{"formula": "La3NiSn", "sg": "P63/mmc", "case": "(10-10) surface, 19.2 Å film", "xc": "PBEsol", "work function [eV]": 3.06}
{"formula": "Al3RhRu2", "sg": "P-3m1", "case": "(10-10) facet, slab thickness = 7.3 Å", "xc": "mBEEF", "work function [eV]": 4.53}
{"formula": "GaPtTi", "sg": "P63/mmc", "case": "(11-20) facet, slab thickness = 8.7 Å", "xc": "TM", "work function [eV]": 4.84}
{"formula": "AlAg2Ti", "sg": "P4/mmm", "case": "(110) facet, slab thickness = 8.4 Å", "xc": "HSE06", "work function [eV]": 4.19}
{"formula": "YB6", "sg": "Pm-3m", "case": "(110) facet, slab thickness = 5.8 Å", "observed": "YB6 (Pm-3m): work function = 2.22 eV (extrapolated to 0 K; increases linearly with temperature, thermionic emission)", "xc": "r2SCAN+SOC", "work function [eV]": 5.16}
{"formula": "La5NS4", "sg": "R-3m", "case": "(010) facet, slab thickness = 7.9 Å", "xc": "PBEsol", "work function [eV]": 2.18}
{"formula": "Al2CuNi2", "sg": "P3m1", "case": "(11-20) facet, slab thickness = 7.9 Å", "xc": "vdW-DF2", "work function [eV]": 4.46}
{"formula": "SnPd5", "sg": "Cmme", "case": "(110) facet, slab thickness = 9.1 Å", "xc": "r2SCAN+SOC", "work function [eV]": 4.94}
{"formula": "AuZr3", "sg": "P4/mmm", "case": "(110) facet, slab thickness = 9.0 Å", "xc": "HSE06", "work function [eV]": 3.83}
{"formula": "Al4Ni2RhIr", "case": "film, in (11-20) orientation,, t_film ≈ 8 Å, surface ∥ parent {110}_cubic, outermost Al → Ag", "xc": "r²SCAN", "work function [eV]": 4.74}
{"formula": "UIr2Ge2", "sg": "P4/nmm", "case": "(100) surface, 4.1 Å film", "xc": "PBEsol", "remark": "not the ground state", "work function [eV]": 3.75}
{"formula": "Rh3W", "sg": "Pmmn", "case": "(001) facet, slab thickness = 14.2 Å", "xc": "r²SCAN", "work function [eV]": 4.94}